- [Fe(C<sub>2</sub>H<sub>3</sub>O<sub>2</sub>)<sub>2</sub>(H<sub>2</sub>O)<sub>4</sub>]⁺(aq), octahedral, sextet, ligand bound by 2 carboxyl O; ligand, in any protonation state: acetate: B3LYP-D4/C-PCM with no outer waters O–H bond length of the H with the most positive partial charge 0.973 Å, zero-point energy 525.7 kJ/mol, Fe coordination number 6
- aqueous C6H13NO4, singlet, protonated at alcohol O ×2 and amine N; ligand, in any protonation state: bicinate: B3LYP-D4/C-PCM with no outer waters O–H bond length of the H with the most positive partial charge 0.969 Å, zero-point energy 537.3 kJ/mol
- aqueous [Ru(C2HO4)(H2O)5]²⁺, octahedral, doublet, ligand bound by 1 carboxyl O, protonated at carboxyl O; ligand, in any protonation state: oxalate: B3LYP-D4/C-PCM with no outer waters O–H bond length of the H with the most positive partial charge 0.975 Å, zero-point energy 440.0 kJ/mol, Ru coordination number 6
- aqueous [WO2(C2H3O2)(OH)2(H2O)]⁻, distorted octahedral, singlet, ligand bound by 1 carboxyl O; ligand, in any protonation state: acetate: B3LYP-D4/C-PCM with no outer waters O–H bond length of the H with the most positive partial charge 0.970 Å, zero-point energy 283.4 kJ/mol, W coordination number 6
- [MoO<sub>3</sub>(H<sub>3</sub>SiO<sub>4</sub>)<sub>2</sub>(H<sub>2</sub>O)]²⁻ dissolved in water, distorted octahedral, singlet, ligand bound by 2 O, protonated at O ×6; ligand, in any protonation state: silicate: B3LYP-D4/C-PCM with no outer waters O–H bond length of the H with the most positive partial charge 0.969 Å, zero-point energy 341.4 kJ/mol, Mo coordination number 6
- triply charged cation [Fe(C<sub>2</sub>H<sub>3</sub>N<sub>3</sub>)<sub>2</sub>(H<sub>2</sub>O)<sub>4</sub>]³⁺ in water, octahedral, sextet, ligand bound by 2 ring N, protonated at ring N ×2; ligand, in any protonation state: 1,2,4-triazole: B3LYP-D4/C-PCM with no outer waters O–H bond length of the H with the most positive partial charge 0.974 Å, zero-point energy 588.1 kJ/mol, Fe coordination number 6
- aqueous [Zn(NO3)(H2O)5]⁺, octahedral, singlet, ligand bound by 1 O; ligand, in any protonation state: nitrate: B3LYP-D4/C-PCM with no outer waters O–H bond length of the H with the most positive partial charge 0.971 Å, zero-point energy 364.2 kJ/mol, Zn coordination number 6
- [Si(H<sub>2</sub>SiO<sub>4</sub>)(OH)<sub>3</sub>]- (solvent: water), tetrahedral, singlet, ligand bound by 1 O, protonated at O ×2; ligand, in any protonation state: silicate: B3LYP-D4/C-PCM with no outer waters O–H bond length of the H with the most positive partial charge 0.969 Å, zero-point energy 209.2 kJ/mol, Si coordination number 4
- C<sub>2</sub>H<sub>5</sub>O<sub>2</sub>⁻ anion in water, singlet, protonated at alcohol O; ligand, in any protonation state: ethylene glycol: B3LYP-D4/C-PCM with no outer waters O–H bond length of the H with the most positive partial charge 0.982 Å, zero-point energy 187.2 kJ/mol
- [Ir(OH)<sub>2</sub>(H<sub>2</sub>O)<sub>4</sub>]⁺(aq), octahedral, singlet: B3LYP-D4/C-PCM with no outer waters O–H bond length of the H with the most positive partial charge 0.975 Å, zero-point energy 338.6 kJ/mol, Ir coordination number 6
- aqueous [Ru(HO2)(OH)(H2O)4]²⁺, octahedral, triplet, ligand bound by 1 O, protonated at O; ligand, in any protonation state: peroxide: B3LYP-D4/C-PCM with no outer waters O–H bond length of the H with the most positive partial charge 0.975 Å, zero-point energy 352.8 kJ/mol, Ru coordination number 6
- [PtCl3(H2O)]⁻ in aqueous solution, square-planar coordination, spin singlet: B3LYP-D4/C-PCM with no outer waters O–H bond length of the H with the most positive partial charge 0.975 Å, zero-point energy 75.1 kJ/mol, Pt coordination number 4
- [AuBr<sub>2</sub>(H<sub>2</sub>O)<sub>2</sub>]⁺(aq), square planar, singlet: B3LYP-D4/C-PCM with no outer waters O–H bond length of the H with the most positive partial charge 0.978 Å, zero-point energy 139.5 kJ/mol, Au coordination number 4
- [BiF<sub>2</sub>(H<sub>2</sub>O)<sub>5</sub>]⁺(aq), distorted pentagonal bipyramidal, singlet: B3LYP-D4/C-PCM with no outer waters O–H bond length of the H with the most positive partial charge 0.972 Å, zero-point energy 316.6 kJ/mol, Bi coordination number 7
- aqueous [Ni(C<sub>6</sub>H<sub>5</sub>N<sub>3</sub>)(H<sub>2</sub>O)<sub>5</sub>]²⁺ ion, octahedral, triplet, ligand bound by 1 ring N, protonated at ring N; ligand, in any protonation state: benzotriazole: B3LYP-D4/C-PCM with no outer waters O–H bond length of the H with the most positive partial charge 0.971 Å, zero-point energy 610.9 kJ/mol, Ni coordination number 6
- aqueous [Cu(C<sub>3</sub>H<sub>4</sub>N<sub>2</sub>)(H<sub>2</sub>O)<sub>4</sub>]²⁺ ion, square pyramidal, doublet, ligand bound by 1 ring N, protonated at ring N; ligand, in any protonation state: imidazole: B3LYP-D4/C-PCM with no outer waters O–H bond length of the H with the most positive partial charge 0.973 Å, zero-point energy 452.0 kJ/mol, Cu coordination number 5
- [RuF3(OH)3]²⁻ in aqueous solution, spin-1 octahedral complex: B3LYP-D4/C-PCM with no outer waters O–H bond length of the H with the most positive partial charge 0.971 Å, zero-point energy 117.9 kJ/mol, Ru coordination number 6
- uncharged aqueous species [Sr(C<sub>4</sub>H<sub>4</sub>O<sub>6</sub>)(H<sub>2</sub>O)<sub>7</sub>], capped square antiprismatic, singlet, ligand bound by 2 carboxyl O, protonated at alcohol O ×2; ligand, in any protonation state: L-tartrate: B3LYP-D4/C-PCM with no outer waters O–H bond length of the H with the most positive partial charge 0.970 Å, zero-point energy 673.8 kJ/mol, Sr coordination number 9
- [RuF3(OH)(H2O)2] in water, spin-1 octahedral complex: B3LYP-D4/C-PCM with no outer waters O–H bond length of the H with the most positive partial charge 0.974 Å, zero-point energy 186.6 kJ/mol, Ru coordination number 6
- [Cu(HO<sub>2</sub>)<sub>3</sub>(H<sub>2</sub>O)]- (solvent: water), square planar, doublet, ligand bound by 3 O, protonated at O ×3; ligand, in any protonation state: peroxide: B3LYP-D4/C-PCM with no outer waters O–H bond length of the H with the most positive partial charge 0.971 Å, zero-point energy 195.4 kJ/mol, Cu coordination number 4
- [Al(HO<sub>2</sub>)(OH)(H<sub>2</sub>O)<sub>4</sub>]⁺(aq), octahedral, singlet, ligand bound by 1 O, protonated at O; ligand, in any protonation state: peroxide: B3LYP-D4/C-PCM with no outer waters O–H bond length of the H with the most positive partial charge 0.972 Å, zero-point energy 345.7 kJ/mol, Al coordination number 6
- C<sub>6</sub>H<sub>6</sub>O<sub>3</sub> (solvent: water), singlet, protonated at phenolic O; ligand, in any protonation state: maltolate: B3LYP-D4/C-PCM with no outer waters O–H bond length of the H with the most positive partial charge 0.978 Å, zero-point energy 293.5 kJ/mol
- C<sub>4</sub>H<sub>8</sub>NO<sub>4</sub>⁺ dissolved in water, singlet, protonated at amine N and carboxyl O ×2; ligand, in any protonation state: L-aspartate: B3LYP-D4/C-PCM with no outer waters O–H bond length of the H with the most positive partial charge 0.977 Å, zero-point energy 359.2 kJ/mol
- aqueous [MoO(OH)(H<sub>2</sub>O)<sub>4</sub>]²⁺ ion, distorted octahedral, doublet: B3LYP-D4/C-PCM with no outer waters O–H bond length of the H with the most positive partial charge 0.975 Å, zero-point energy 304.8 kJ/mol, Mo coordination number 6